Simulation summary

| Formula | Symmetry | Theory | Result |
|---|---|---|---|
| ZrRu₄Zn₂Ge | No. 123 | r2SCAN meta-GGA | density 10.12 g/cm³; mean distance to the nearest neighbour 2.617 Å; lattice constant a 4.308 Å; lattice constant c 6.181 Å; mean distance from the Zr site to its 14 nearest neighbours 2.869 Å |
| FrAgCu₂Te₂ | No. 12 | r2SCAN meta-GGA | density 5.314 g/cm³; mean distance to the nearest neighbour 2.740 Å; lattice constant a 10.06 Å; lattice constant b 5.332 Å; lattice constant c 8.312 Å; β of the conventional cell 90.64 ° |